Simulation summary

crystal  symmetry  system  functional  formation enthalpy [eV]
ZrNiGe2  P4/nmm  neutral Zr-on-Ni antisite, 32-atom cell, from the pure elements  DFT (r2SCAN)  1.01